monoclinic MgCd3TeS2Se (space group No. 6); optB88-vdW (remark: doubtful: it includes the strain energy of another functional's geometry); formation energy per atom: -0.79 eV atom⁻¹